Calculated properties

Compound, Space group, Case, Method, Remark, Result
Ba3Mg2Cu2Sb4, P-3m1, "neutral Cu vacancy, 44-atom cell", HSE06 hybrid DFT, -, calculated gap between the highest occupied and lowest unoccupied levels 0.000 eV
Ba2NCl, R-3m, "O substituting for Cl, 25% O", B3PW91, -, calculated gap between the highest occupied and lowest unoccupied levels 1.624 eV; net spin magnetisation per cell 1 μB
C₂HfSi, #186, "Al-for-Si substitution (site 1 of 2), 8.33% Al-doped", HSE06 hybrid DFT, -, calculated gap between the highest occupied and lowest unoccupied levels 0.000 eV
Hf₂S₃Se₅Sn₂, #156, "neutral Hf-site vacancy (next to 6 Se), 36 atoms/cell", r2SCAN+D3(BJ), "doubtful: the moment doesn't fit the electron count, so bands are partly filled on this k-mesh", calculated gap between the highest occupied and lowest unoccupied levels 0.000 eV
Ge3Si, P21/m, -, DFT (PBEsol), -, calculated gap between the highest occupied and lowest unoccupied levels 0.101 eV
Ru₇SSi₈, #1, intermediate pair configuration, HSE06 hybrid DFT, -, calculated gap between the highest occupied and lowest unoccupied levels 0.000 eV
AsGa₇P₄Sb₂, #8, "neutral Ga-site vacancy (site 3 of 7), 28 atoms/cell", HSE06 hybrid DFT, -, calculated gap between the highest occupied and lowest unoccupied levels 0.000 eV
HgSe, #136, "Cu-for-Hg substitution, sublattice concentration 1/16", r2SCAN+D4, -, calculated gap between the highest occupied and lowest unoccupied levels 0.000 eV
Bi2InSb3Te9, P3m1, "neutral Sb interstitial, 45-atom cell", HSE06+D3(BJ), doubtful: a label or description may not fit the structure that was computed, calculated gap between the highest occupied and lowest unoccupied levels 0.000 eV
AgInTe2, I-42d, "Zn substituting for In, 1 in 8", DFT-LDA, -, calculated gap between the highest occupied and lowest unoccupied levels 0.000 eV
As₅GaIn₇Sb₃, #6, "neutral As-on-Sb antisite (site 2 of 3), 32 atoms/cell", r2SCAN meta-GGA, -, calculated gap between the highest occupied and lowest unoccupied levels 0.000 eV
CdHg₄Te₇Zn₂, #44, -, rMS-RPBEl, -, calculated gap between the highest occupied and lowest unoccupied levels 0.000 eV
Ge₃NiPt₂Ti₃, #156, "neutral Ge-site vacancy (next to 4 Pt), 36 atoms/cell", rev-vdW-DF2, -, calculated gap between the highest occupied and lowest unoccupied levels 0.000 eV
GeO₄Sr₂, #14, "Ga-for-Ge substitution, sublattice concentration 1/4", HISS, -, calculated gap between the highest occupied and lowest unoccupied levels 3.464 eV; net spin magnetisation per cell 1 μB; maximum atom-resolved spin moment 0.697 μB
Ga4P3As, Cc, "Te substituting for P (site 1 of 3), 1 in 12", HSE06 hybrid DFT, -, calculated gap between the highest occupied and lowest unoccupied levels 0.000 eV
IrMgNbRu, #216, "neutral Mg-on-Nb antisite, 32 atoms/cell", r2SCAN meta-GGA, -, calculated gap between the highest occupied and lowest unoccupied levels 0.000 eV